an extra Li atom in silicon-rich hydrogenated amorphous silicon nitride (SiN:H) with 13% H, charge +1, mean over cells
functional: HSE06 on r2SCAN geometries
remark: not checked against measurements; the glass is a bond-switching model
migration barrier over 10 Å from the lowest-energy site: 1.51 eV

the reaction SiCl2OC(CH3)(CHC(CH3)(O))* → acac* + SiCl2* on Si-terminated NiSi2(111), acac: acetylacetonate
functional: harmonic transition-state theory on optB88-vdW//rev-vdW-DF2
remark: the same calculation in rev-vdW-DF2 missed its lab check on barriers
base-10 logarithm of the forward reaction rate constant in s⁻¹ at 200 °C: -2.4
base-10 logarithm of the forward reaction rate constant in s⁻¹ at 300 °C: 0.6
base-10 logarithm of the forward reaction rate constant in s⁻¹ at 400 °C: 2.7
log10 of the reverse rate coefficient in s⁻¹ per surface site at 300 °C, for unit coverages of the reacting species: 6.4

surface reaction CCCH2CH(O)O* + O* ⟶ CCCHCH(O)O* + OH* on the W(110) slab
functional: rev-vdW-DF2
remark: not checked against measurements
reaction energy relative to isolated adsorbed species, without coadsorbate interactions: 1.43 eV

amorphous InGaZnO4 (cooled at 3 K/ps), In atom (bonded to 5 O at 2.02 to 2.21 Å), defect-free, quenched sample 4
functional: HSE06 on r2SCAN geometries
remark: such values missed their lab check, which had only other elements; a learned potential made the glass
¹¹⁵In quadrupolar coupling constant C_Q: -281 MHz

beta-Ga2O3 (No. 12), N atom occupying an O lattice site adjacent to a N atom occupying an O lattice site, charge 0, on the O site with 3 Ga at 1.84 to 1.94 Å, atom: N with 1 N at 1.54 Å and 3 Ga at 1.94 to 2.03 Å, part of the defect
functional: HSE06 ΔSCF on r2SCAN geometries
remark: such values missed their lab check
ΔEB(N 1s) relative to N_O (q = -1): 2.92 eV

zinc-blende Ge0.5Si0.5, Cr atom occupying a Ge lattice site
functional: r2SCAN with HSE06 band edges
remark: this method missed its lab check on levels
zero-phonon line energy E_ZPL for capture of a hole by the defect with charge -1: 0.77 eV

H-terminated Ge(100)-(2×1) with one H per dimer atom, reaction Ge-H* + SiCl4 → Ge-SiCl3* + HCl (ligand exchange on a hydrogen-ended surface), cell cross-section 1.28 nm² parallel to the surface
functional: transition-state theory on r2SCAN+rVV10
remark: not checked against measurements
log10(k/s⁻¹) from the adsorbed state at 300 °C: -2.3
log10(k/s⁻¹) from the adsorbed state at 400 °C: 0.0

a free-standing (110) film of 8 cation layers cut from polar orthorhombic (Pca21) HfO2, polar axis c, with 1 HF taken up on each face per 36 Å² cell
functional: one-shot HSE06 on r2SCAN+rVV10 orbitals and geometries
remark: this method missed its lab check; sensitive to the arrangement of H; the k-mesh can miss a band edge
ionization energy (IE) from the bulk VBM to the mean vacuum level of the two faces: 8.40 eV

amorphous SiO2 after drying, with 1.4 free OH/nm² and exposed, strained Si centers, Cl atom (in CH3AlCl; bonded to Al; accepting an H bond from O) of reacted AlMe2Cl (split into CH3AlCl (on O) and CH3 (on Si)), surface coverage 0.69 nm⁻²
functional: r2SCAN ΔSCF on r2SCAN+rVV10 geometries
remark: its lab check passed, but had no case like this; one small patch, and a learned potential made the glass; the surface is metastable, as it has a lower form; other products may be lower
Cl 2p3/2 core-level binding energy (CLBE, from the surface's pre-adsorption vacuum level, aligned to one measured peak): 205.60 eV

L12 Al3Lu (Pm-3m), r2SCAN structure
functional: PBEsol + Boltzmann transport with a constant mean free path
remark: not checked against measurements
[ρ(B) − ρ(0)]/ρ(0) (orbital, B ⊥ J, mean of three axes, Bλ = 100 T nm): 1.3 %
[ρ(B) − ρ(0)]/ρ(0) (orbital, B ⊥ J, mean of three axes, Bλ = 1000 T nm): 26 %
orbital contribution to the longitudinal magnetoresistance at Bλ = 100 T nm, averaged over x, y and z: 0.77 %
orbital contribution to the longitudinal magnetoresistance at Bλ = 1000 T nm, averaged over x, y and z: 15 %

gaseous LuBr, name: lutetium monobromide
functional: ωB97M-V//ωB97X-D3(BJ)
positive-ion energy change on relaxing from the neutral's geometry: -0.05 eV

the reaction CHOH* → CH* + OH* on Si-terminated NbSi2(10-12)
functional: r2SCAN+rVV10//rev-vdW-DF2
remark: the same calculation in rev-vdW-DF2 missed its lab check; the surface itself rearranges
forward activation barrier from the adsorbed reactant: 0.64 eV

zinc-blende CdS, F atom occupying a S lattice site, optimal growth conditions for doping, F at -3.75 eV and S at -1.61 eV on a chemical-potential scale where the pure elements are 0
functional: r2SCAN with HSE06 band edges
remark: not checked against measurements
formation energy at the VBM for charge state +1: -0.70 eV
formation energy at the VBM for charge state -1: 3.59 eV
midgap formation energy: 0.35 eV

dissociation step *Si(CH3)(CHCH2) → *SiCH3 + *CH2CH on the (111) facet of Cu
functional: rev-vdW-DF2
remark: not checked against measurements
reaction energy relative to isolated adsorbed species, without coadsorbate interactions: 0.65 eV

clean Mo(110) surface, C atom (bonded to H, 2 C and Hf; C-C 1.41 to 1.42 Å, C-Hf 2.53 Å; one of 5 alike) of intact adsorbed HfCp2Me2, surface coverage 0.89 nm⁻²
functional: RPBE ΔSCF on r2SCAN+rVV10 geometries
remark: not checked against measurements; partly dissociated, with a bond stretched by over 18%; at best metastable, as a reacted form is lower
core-level C 1s binding-energy shift (relative to C bonded to H, 2 C and Hf in gaseous HfCp2Me2, after adding the adsorbate-free surface's work function): -0.69 eV

polar orthorhombic (Pca21) ZrO2 with Gd on 12.5% of the cation sites and Ta on 12.5% of the cation sites, stress-free, one quasi-random Zr24Gd4Ta4O64 cell, uniform polarization reversal with the polar and spacer layers swapping roles
functional: r2SCAN+rVV10
remark: this method missed its lab check; real films switch at far lower fields
Ec (intrinsic, max. path slope, forward): 6.4 MV/cm
backward-switching intrinsic Ec, from the steepest gradient of the energy–polarization path: 9.3 MV/cm

BAs (No. 216), under [111] uniaxial tensile stress
functional: r²SCAN
lateral strain in the [1-10] direction at 15% elongation: -0.7 %
lateral strain in the [1-10] direction at 16.2% elongation: -0.7 %
lateral strain in the [1-10] direction at 17.5% elongation: -0.7 %

wurtzite GaN with Mg on 8.33% of the cation sites and Nb on 4.17% of the cation sites, stress-free, one quasi-random Ga42Mg4Nb2N48 cell
functional: r2SCAN+rVV10
remark: not checked against measurements
lattice parameter a: 3.204 Å
lattice constant c: 5.191 Å

wurtzite GaN with Lu on 16.7% of the cation sites, stress-free, one quasi-random Ga40Lu8N48 cell
functional: HSE06 on r2SCAN+rVV10 geometries
remark: this method missed its lab check
calculated E_gap (counting any defect levels): 3.26 eV

[CrO2Cl(OH)]⁰(aq), tetrahedral geometry, singlet state
functional: ωB97M-V/SMD//B3LYP-D4 with no outer waters
Wiberg index for the chromium–chlorine bond: 0.76
minimum Cr=O Wiberg bond order: 1.83
highest Cr–oxo Wiberg bond order: 1.84
Cr–hydroxido Wiberg BO: 0.94

abstraction reaction GaF3 + H → GaF2 + HF in the gas phase
functional: ωB97M-V//ωB97X-D3(BJ)
κ_Eck at 100 °C for the highest-lying TS: 1.6
κ_Eck at 200 °C for the highest-lying TS: 1.3
κ_Eck at 300 °C for the highest-lying TS: 1.2
κ_Eck at 400 °C for the highest-lying TS: 1.2

V2GaC (P63/mmc), (0001) top surface, current in that plane and perpendicular to [11-20], single crystal with fully diffuse surfaces
functional: r2SCAN + a Boltzmann size-effect model
remark: not checked against measurements; its bulk resistivity comes from a calculation that missed its lab check
thin-film resistivity at 295 K and 5 nm thickness: 22.8 uOhm cm
thin-film resistivity at 295 K and 10 nm thickness: 20.1 uOhm cm
thin-film resistivity at 295 K and 20 nm thickness: 18.7 uOhm cm

one Re atom on a free-standing graphene membrane from which one C atom has been removed
functional: RPBE on r2SCAN+rVV10 geometries
remark: not checked against measurements; assumes that the spin changes freely; leaving the opening costs more
trans-sheet penetration energy barrier measured from the as-landed position: 3.82 eV

the gas-phase ion-pair formation e⁻ + HfCl4(NCMe) → HfCl4⁻ + MeCN⁺ + e⁻, NCMe: acetonitrile
functional: ωB97M-V//ωB97X-D3(BJ)
remark: not checked against measurements
0 K thermochemical threshold energy: 11.43 eV